When Al<sub>4</sub>As<sub>2</sub>PSb in I-4, no. 82 is calculated with GGA-PBEsol, the lowest zone-center optical phonon frequency (negative if imaginary) is 87.85 1/cm.